Calculated properties

compound	space group	system	theory	remark	result
anatase TiO2	I41/amd	Cr on Ti's site, net spin 1 μB at charge +1 and 2 μB at charge 0	DFT (r2SCAN)	the host also self-traps holes; such energies were too low in their lab check	photon energy of vertical emission on hole capture at charge 0, if radiative 0.16 eV; vertical absorption energy for exciting a valence band electron to the defect at charge +1 1.97 eV
α-cristobalite SiO2(101) surface with 4.9 single silanol groups/nm²	-	reaction O-Ti(OMe)3* + H2O → O-Ti(OH)(OMe)2* + MeOH (co-reactant's ligand exchange; following O-H* + Ti(OMe)4 → O-Ti(OMe)3* + MeOH; the grafted Ti is bonded to one O and one OH of the surface), periodic cell with a 1.63 nm² cross section	HSE06-D3(BJ)//r2SCAN+rVV10	-	lowest unoccupied orbital energy of the slab on the vacuum scale after the step, once any gaseous product has left -1.72 eV
zinc blende Zn0.67Mg0.33O with S on 4.17% of the anion sites	-	stress-free, one quasi-random Zn32Mg16O46S2 cell	r2SCAN+rVV10	-	ECN(Zn) 3.9; average length of bonds to Zn 1.980 angstrom; ECN(Mg) 4.0; average length of bonds to Mg 1.966 angstrom; ECN(O) 4.0; average length of bonds to O 1.971 angstrom
RuCp2 adsorbed on β-Si3N4(0001) with 6.0 Si-H and 6.0 NH per nm²	-	intact molecule, surface coverage 0.67 nm^-2	r2SCAN+rVV10	-	deformation energy of the surface 0.02 eV; adsorbate deformation energy 0.01 eV; interaction energy between the deformed adsorbate and the deformed surface -0.64 eV; nonlocal dispersion contribution to the adsorption energy -0.45 eV
gallium zinc oxide (amorphous, 5 Ga per 1 Zn)	-	O atom (neighbours Ga at 1.83 Å (which has 4 O), Ga at 1.89 Å (5 O), Ga at 1.98 Å (5 O)), quenched structure 1 without defects, reorganized into a lower-energy form, spectrum broadened by 1 eV, energy scale aligned using the measured ZnO peak	r2SCAN with a full core hole	not checked against measurements; a learned potential made the glass	O K-edge absorption cross section at the 1st of 3 peaks 1.07 Mb; absolute height of the 2nd of 3 peaks in the oxygen K-edge absorption spectrum 1.08 Mb; σ_abs at the 3rd of 3 O K-edge peaks 0.86 Mb
monoclinic HfO2	-	vacancy on the O sublattice neighboring Ca at the Hf position (V(O)–Ca(Hf)), charge -1, spin 1/2, on the O site with 3 Hf at a mean 2.08 Å, about C1 symmetry, nucleus: O with 4 Hf at 2.08 to 2.25 Å, 4.92 Å from the atom with the most spin	hybrid DFT (HSE06)	-	¹⁷O isotropic hyperfine coupling constant -7.87 MHz; electron–nuclear dipolar coupling constant T for ¹⁷O (A∥ = A_iso + 2T) -1.31 MHz; Voronoi spin population of the atom 0.009 electrons; site-projected net spin of s character (PAW sphere) 0.001 electrons; p-orbital spin population in the atom's PAW sphere 0.005 electrons
clean (0001) surface of cobalt	-	C atom (bonded to 3 H and C; one of 3 alike) of intact adsorbed NEt3, coverage = 1.19/nm2	r2SCAN+rVV10	-	shortest C–H bond length 1.09 angstrom; max. C-H bond distance 1.10 angstrom; d(C–C) 1.51 angstrom; height along the surface normal, measured from the adsorbate-free slab's topmost heavy atom 3.1 angstrom
aqueous oxidation of the Si-Si bond of SiF3-SiH2BH3⁻ (a cluster model of boron-doped silicon) by peracetic acid	-	extra explicit H2O: 3, etchant: 1 mol/L, reaction type: multistep oxidation	r2SCAN-D4/SMD//B3LYP-D4	this method missed its lab check	ΔG_RC relative to isolated reactants (T = 25 °C) 19.5 kJ/mol; ΔG_IM relative to the sum of the isolated reactants (adduct intermediate, T = 25 °C) 35.2 kJ/mol; G(TS2) − G(separated reactants) for Si–O bond making, Si–Si and O–O bond breaking and H transfer at 25 °C 22.0 kJ/mol; Gibbs energy ΔG of the post-reactive complex relative to the reactants at infinite separation (25 °C) -493.5 kJ/mol
Ge_2O≡Ge• dangling bond with added NH2, near the Al2O3/Ge(001) interface	-	depth 0.8 Å in the Ge, upper (001) face against Al2O3, interface 1	hybrid DFT (HSE06)	one site in one model; the passivant also bonds to other atoms	M_tot (spin) for charge state 0 0.00 μ_B
indium zinc oxide (amorphous, 2 In per 1 Zn)	-	O atom (bonded to 4 In; 3.12 Å from the defect) at an O vacancy (charge 0; the missing O was bonded to 1 In and 2 Zn; nearest metals Zn at 1.7 Å, In at 1.8 Å, Zn at 2.4 Å, In at 3.5 Å and In at 3.5 Å)	DFT (r2SCAN)	such values missed their lab check; a learned potential made the glass; includes a lasting rearrangement of the glass	nuclear quadrupole coupling constant C_Q of ¹⁷O 2.46 MHz; quadrupole asymmetry parameter η 0.60
hydroxylated α-Al2O3(0001) slab carrying 15.3 bridging OH groups per square nanometer of surface	-	surface O atom (bonded to H and 2 Al, and to Al of the adsorbate; donating 2 H bonds to O; 0.1 Å above the adsorbate-free surface's top heavy atom) beside intact adsorbed Al(OiPr)3, coverage = 0.73/nm2	HSE06 ΔSCF on r2SCAN+rVV10 geometries	its lab check passed, but had no case like this	O 1s binding energy (referenced to the vacuum level of the adsorbate-free surface, calibrated to one measured line) 536.69 eV; E_B(O 1s) − E_B(substrate O 1s) 2.53 eV
wurtzite AlN	P63mc	S on N's site next to interstitial N, charge 0, Cs symmetry, local vibrational mode: the highest of 2, shared by the defect's S and N	DFT (r2SCAN)	may lie within the host's longitudinal optical band	KE(defect N)/KE(mode) 0.60; KE(defect S)/KE(mode) 0.21; vibration angle of the defect's N atom with respect to the c-axis 40 deg
gas-phase reaction GeH2Cl2 + H2 → GeH3Cl + HCl	-	-	transition-state theory with Eckart tunneling on ωB97M-V//ωB97X-D3(BJ)	this method missed its lab check on rates	log10(k_∞/k_coll) at 100 °C -32.0; log10(k_∞/k_coll) at 200 °C -25.9; log10(k_∞/k_coll) at 300 °C -21.9; log10(k_∞/k_coll) at 400 °C -19.1
amorphous In-Ga-Zn oxide (In:Ga:Zn = 1:3:2)	-	Ga atom (bonded to 5 O; 1.99 Å from the defect) at an O vacancy with one H 3.9 Å away (charge -1; as H on metal; the missing O was bonded to 1 Ga and 3 Zn; the metals nearest to the vacant site are Ga at 1.6 Å, Zn at 1.6 Å, Ga at 2.0 Å, Ga at 3.2 Å and Ga at 3.3 Å)	LAK on r2SCAN geometries	such values missed their lab check; a learned potential made the glass; it may ionize in a larger cell; metals trap two of the electrons, and in HSE06 such forms are almost never as stable as charge +1	⁷¹Ga quadrupole coupling C_Q (eQV_zz/h) -15.6 MHz
silicon monovacancy near the interface of Al2O3 with the (001) face of silicon	-	at a depth of 8.6 Å in the Si from interface 1, between its upper (001) surface and Al2O3, site bound to 4 Si	hybrid DFT (HSE06)	one site in one model	M_tot (spin) for charge state 0 0.00 μ_B; shortest Si–Si internuclear distance across the vacancy with defect charge q = 0 2.85 angstrom
wurtzite ZnO(10-10) fluorinated to 11.9 F nm⁻²	-	etch step *ZnF + *O + HF(g) + HF(g) → *ZnF-F + *O-H + HF(g), where F is shared with Zn and Zn (HF splitting its H-F bond over ZnF and O, with a second HF as the proton's relay), site Zn initially bonded to O (1.88 Å), O (1.93 Å), O (1.99 Å) and F (2.05 Å), 1.34 nm² cell	HSE06-D3(BJ)//r2SCAN+rVV10	the surface is metastable, as it has a lower form	computed HOMO–LUMO gap of the thin slab before the step, including surface states 3.03 eV; slab valence band maximum (VBM) including surface states, relative to vacuum, before reaction -8.91 eV; slab conduction band minimum (CBM) including surface states, relative to vacuum, before reaction -5.89 eV; computed electronic band gap of the thin slab model at the end of the step, including surface states, with any evolved gas removed 2.96 eV; vacuum-aligned highest occupied level of the product slab, free of gaseous products -8.60 eV; lowest unoccupied orbital energy ε_LUMO of the slab relative to E_vac (post-step, any volatile product removed) -5.64 eV
glassy InGaZnO4	-	O atom (neighbours Zn at 1.95 Å (which has 4 O), Zn at 1.98 Å (3 O), In at 2.08 Å (5 O), Zn at 2.23 Å (5 O); 2.74 Å from the defect) at an O vacancy with one H 4.2 Å away (charge -1; as H on metal; the missing O was bonded to 2 In, 1 Ga and 1 Zn; the metals nearest to the vacant site are In at 1.6 Å, In at 2.0 Å, Zn at 2.2 Å, Ga at 3.3 Å and Ga at 3.4 Å)	HSE06 on r2SCAN geometries	such values missed their lab check; a learned potential made the glass; metals trap two of the electrons, and in HSE06 such forms are almost never as stable as charge +1	nuclear quadrupole coupling constant C_Q of ¹⁷O 2.34 MHz; quadrupole asymmetry parameter η 0.78
one adsorbed Al atom at a B-type step (triangular microfacet) of Al(111) with an alternating Al–Mg step edge	-	-	transition-state theory on r2SCAN+rVV10	this method missed its lab check on barriers; the added element's arrangement is assumed	Γ_hop per path for step descent at 25 °C 0.32 s⁻¹; Γ_hop per path for step descent at 100 °C 150 s⁻¹; Γ_hop per path for step descent at 250 °C 170000 s⁻¹; Γ_hop per path for step descent at 400 °C 8.2e+06 s⁻¹
the reaction Al(CH3)3* → Al(CH3)2* + CH3* on Al/Ni-terminated NiAl(110) precovered with 3.0 Me-amd per nm²	-	1.64 nm² cell, Me-amd: N,N'-dimethylacetamidinate	optB88-vdW//rev-vdW-DF2	the same calculation in rev-vdW-DF2 missed its lab check on clean surfaces' barriers; the saddle has no imaginary mode on a rigid slab	barrier height from the adsorbed reactant to the transition state 1.33 eV; reverse barrier referenced to the products adsorbed separately 1.21 eV; transition-state energy relative to the gas-phase reactant 0.72 eV
Na in place of Zn at the 180° domain wall on (21-30) in wurtzite ZnO	-	an IDB* with a kink every 2½ cells, whose step moves those kinks, charge -1, one defect per 89 Å² of wall	HSE06 on r2SCAN+rVV10 geometries	not checked against measurements; uncorrected for its images' field, which can attract the wall	defect binding energy at the domain wall, where positive values favor binding 0.071 eV; magnitude of the defect energy difference between the two domains 0.001 eV
clean (110) surface of tantalum	-	O atom (bonded to C; one of 2 alike) of intact adsorbed Mo(CO)6, coverage = 0.81/nm2	r2SCAN ΔSCF on r2SCAN+rVV10 geometries	not checked against measurements	initial-state part of the O 1s shift (relative to O bonded to C in gaseous hexacarbonylmolybdenum, after adding the adsorbate-free surface's work function) -0.38 eV
gas-phase dissociative ionization e⁻ + FeCpCl → FeCp + Cl⁺ + 2 e⁻	-	-	CCSD(T)//ωB97X-D3(BJ)	not checked against measurements; a ground state's spin is unsure	thermodynamic threshold energy at 0 K 17.66 eV
AlHCl on Al/Ru-terminated RuAl(110)	-	-	optB88-vdW//rev-vdW-DF2	the same calculation in rev-vdW-DF2 missed its lab check	formation energy relative to Al(s) and HCl(g) -3.42 eV
amorphous In-Ga-Zn oxide (In:Ga:Zn = 1:1:4)	-	Ga atom (bonded to 5 O; 3.84 Å from the defect) at an O vacancy (charge 0; the missing O was bonded to 4 Zn; nearest metals Zn at 1.6 Å, Zn at 1.7 Å, Zn at 1.8 Å, Zn at 1.8 Å and Ga at 3.5 Å)	HSE06 on r2SCAN geometries	such values missed their lab check; a learned potential made the glass	⁷¹Ga quadrupole coupling C_Q (eQV_zz/h) -24.2 MHz
rhombohedral LaAlO3	R-3c	Fe on Al's site, in its lowest form at each charge	hybrid DFT (HSE06)	rough, as the host's stress is far from linear; the spin is unsure; not checked against measurements	relaxation volume at charge +1, Fermi level at the top of the valence band -0.1 Å³; defect relaxation volume in charge state +1 at E_F = E_CBM -1.5 Å³
gaseous As(NH2)(NHtBu)2	-	name: aminobis(tert-butylamino)arsine	ωB97M-V//ωB97X-D3(BJ)	not checked against measurements	vertical ionisation energy (VIE) 7.63 eV; AIE 7.37 eV
post-reaction complex of the ligand exchange SiBr4 + AlI3 → SiBr3I + AlBrI2 in the gas phase	-	singlet spin state	r2SCAN-D4//ωB97X-D3(BJ)	not checked against measurements	relative enthalpy at 298 K (vs. separated reactants) -23.8 kJ/mol
gaseous AlMe3(NHMe2)	-	name: (dimethylamine)trimethylaluminium	binary-encounter-Bethe (BEB) theory on G0W0 levels//ωB97X-D3(BJ)	not checked against measurements	total electron ionization cross section at 10 eV 0.273 Å²; total electron ionization cross section at 12 eV 1.11 Å²; total electron ionization cross section at 15 eV 3.56 Å²; total electron ionization cross section at 20 eV 8.68 Å²; total electron ionization cross section at 30 eV 15.9 Å²; total electron ionization cross section at 50 eV 21.4 Å²
zinc on the hafnium site near the interface of a-HfO2 on a-InGa3Zn2O8	-	at a depth of 2.5 Å in amorphous HfO2 from interface 2, 6-fold coordinated by O	hybrid DFT (HSE06)	one site in one model; a metastable level; includes a wider rearrangement of the stack; involves a charge at which the stack's own anions bond to each other; not converged with the cell's size; this method missed its lab check	(0/-1) charge transition level above the VBM of amorphous InGa3Zn2O8 2.38 eV; thermodynamic transition level (0/-1), energy below the conduction band minimum of amorphous InGa3Zn2O8 0.48 eV; (0/-1) charge transition level above the VBM of amorphous HfO2 2.29 eV; thermodynamic transition level (0/-1), energy below the conduction band minimum of amorphous HfO2 3.26 eV
monoclinic ZrO2	P21/c, #14	Co at the Zr position (Co(Zr)), charge -1, spin 2, about C1 symmetry, nucleus: O with 1 Co at 1.95 Å and 2 Zr at 2.08 to 2.14 Å, 1.95 Å from the atom with the most spin	r2SCAN on HSE06 geometries	in a test radical the isotropic part was over 25% off the all-electron value	¹⁷O isotropic hyperfine coupling constant -19.4 MHz; electron–nuclear dipolar coupling constant T for ¹⁷O (A∥ = A_iso + 2T) 3.97 MHz
hydroxylated (0001) slab of hexagonal La2O3 bearing 10.0 OH per square nanometer of surface	-	reaction O-H* + O-Zr(C5H5)(NMe2)2* → (O)2Zr(C5H5)(NMe2)* + HNMe2 (later ligand exchange; following O-H* + ZrCp(NMe2)3 → O-Zr(C5H5)(NMe2)2* + HNMe2; the grafted Zr is bonded to one O and one OH of the surface), 1.20 nm² slab cell	ωB97M-V//r2SCAN+rVV10	not checked against measurements	best-site reaction energy, products separated -0.08 eV
gallium zinc oxide (amorphous, 2 Ga per 1 Zn)	-	Zn atom (bonded to 4 O; 3.72 Å from the defect) at an O vacancy (charge 0; the missing O was bonded to 2 Ga and 1 Zn; nearest metals Ga at 1.5 Å, Ga at 1.7 Å, Zn at 2.6 Å, Zn at 3.2 Å and Ga at 3.6 Å)	HSE06 on r2SCAN geometries	such values missed their lab check; a learned potential made the glass; the sign means little, as η is near 1	C_Q (e²qQ/h) of ⁶⁷Zn -13.5 MHz